Formula & System & Theory & Remark & Result \\
\hline
clean GaAs(001)-β2(2×4) & reaction Zn(C2H5)2(g) → ZnC2H5* + C2H5* (dissociative adsorption; ZnC2H5 goes to the As atom and C2H5 to the Ga atom) at a threefold atom at the trench's edge and the dimer atom that it bears (bare Ga and bare As), 2.55 nm² cell & r²SCAN+rVV10 & not checked against measurements & pre-reaction adsorption energy, negative when bound -1.07 eV; reaction energy from separated reactants to product -1.59 eV \\
diamond(111), with one H on each top C atom & reaction C-H* + ZnEt2 → C-ZnEt* + C2H6 (ligand exchange on a hydrogen-ended surface), 0.88 nm² cell & RPBE//r²SCAN+rVV10 & not checked against measurements & pre-reaction adsorption energy, negative when bound 0.29 eV; reaction energy after desorption of the gaseous product, relative to the separated reactants 0.26 eV; energy change from separated reactants to products still adsorbed on the surface 0.44 eV; desorption energy of the gaseous product -0.17 eV \\
β-Si3N4(10-10) with surface group densities of 4.5 nm⁻² for NH2 and 4.5 nm⁻² for NH & etch step (*N)SiF3 + H2O(g) → *NH + SiF3(OH)(g) (H2O breaking the last Si-N back bond; once the site has reacted with 2 HF; the site also has a dative bond to *NH2), 1.32 nm² cell & RPBE//r²SCAN+rVV10 & not checked against measurements & initial-state adsorption energy E_ad (negative for binding) -0.21 eV; relative energy of the separated products (separated reactants = 0) -0.71 eV \\
α-cristobalite SiO2(101) surface with 4.9 single silanol groups/nm² & reaction O-ZrI3* + NH3 → O-ZrI2(NH2)* + HI (co-reactant's ligand exchange; following O-H* + ZrI4 → O-ZrI3* + HI; the grafted Zr is bonded to one O and one OH of the surface), 1.63 nm² cell & rev-vdW-DF2//r²SCAN+rVV10 & not checked against measurements & reactant E_ad (negative for exothermic adsorption) -1.10 eV; ΔE from infinitely separated reactants to infinitely separated products 0.90 eV; net energy change from isolated reactants to isolated products at the most favorable site examined 0.71 eV; relative energy of the adsorbed product state before desorption (separated reactants = 0) 0.33 eV; desorption energy of the gas-phase product 0.57 eV \\
hydroxylated m-HfO2(-111) with 2.3 terminal OH, 2.3 bridging OH and 2.3 H2O per nm² & reaction O-H* + MoO2Cl2 → O-MoO2Cl* + HCl (first ligand exchange), 1.31 nm² cell & rev-vdW-DF2//r²SCAN+rVV10 & not checked against measurements; includes a rearrangement of the surface; other bonds change too & reactant E_ad (negative for exothermic adsorption) -1.87 eV \\
dimerized Ge(100)-(2×1) with one terminal Ge-H bond per dimer atom & etch step (*Ge)2(*GeH)Ge(OCH3) + H2O(g) → (*Ge)2Ge(OCH3)(OH) + *GeH2 (H2O breaking the Ge-Ge dimer bond), 1.28 nm² cell & HSE06-D3(BJ)//r²SCAN+rVV10 with a ωB97M-V cluster correction & not checked against measurements & initial-state adsorption energy E_ad (negative for binding) -0.39 eV; product energy relative to the separated reactants -0.21 eV \\
bare Au(111) & reaction W(CO)6 → W(CO)5* + CO* (dissociative adsorption), 1.16 nm² cell & r²SCAN+rVV10 & not checked against measurements & pre-reaction adsorption energy, negative when bound -0.52 eV; reaction energy from separated reactants to product -0.85 eV; product energy referenced to the separated reactants, at the energetically preferred site found -0.93 eV \\
bare (-111) surface of monoclinic ZrO2 & etch step SF4(g) → F (on 1 Zr) + SF3 (on 1 O and 2 Zr) (SF4 breaking its S-F bond), 1.33 nm² cell & r²SCAN+rVV10 & not checked against measurements & initial-state adsorption energy E_ad (negative for binding) -0.94 eV; product energy relative to the separated reactants -3.06 eV \\
Si(110) with one H on each top Si atom & etch step (*Si)(*SiH)2SiI + I(g) → (*SiH)2SiI2 + *Si• (I• breaking the Si-Si back bond), 1.25 nm² cell & r²SCAN+rVV10 & not checked against measurements; without the halogen atom's spin-orbit coupling & binding energy of the reactant on the surface before reaction (negative if bound) -0.54 eV; reaction energy relative to the separated reactants -0.38 eV \\
adsorbate-free AlN(10-10) & reaction AlCl3(g) → AlCl2* + Cl* (dissociative adsorption; AlCl2 goes to the N atom and Cl to the Al atom) at two top atoms that face each other across a trough (bare Al and bare N), 1.23 nm² cell & RPBE//r²SCAN+rVV10 & not checked against measurements & reactant E_ad (negative for exothermic adsorption) -2.83 eV; reaction energy ΔE (separated reactants → product) -2.75 eV \\
otherwise clean InSb(110) & reaction AsH3(g) + CH3* → AsH2* + CH4(g) (exchange with a surface group; the molecule's H atom bonds to the surface group's C atom, and the rest of the molecule stays on the surface) at a surface In atom, a neighbouring Sb bears H, 1.80 nm² cell & ωB97M-V//r²SCAN+rVV10 & not checked against measurements & pre-reaction adsorption energy, negative when bound -0.63 eV; reaction energy after desorption of the gaseous product, relative to the separated reactants -0.84 eV; energy change from separated reactants to products still adsorbed on the surface -1.11 eV; desorption energy of the gaseous product 0.27 eV \\
surface-fluorinated α-Al2O3(0001), 15.3 F nm⁻² & ligand transfer F* + CH3COCl → Cl* + CH3COF, which hands Cl to a top Al atom (originally bonded to 3 O and 3 F), 1.37 nm² cell & rev-vdW-DF2//r²SCAN+rVV10 & not checked against measurements & binding energy of the reactant on the surface before reaction (negative if bound) -0.25 eV; energy of the separated products relative to the separated reactants, in the most stable surface configuration found 0.99 eV \\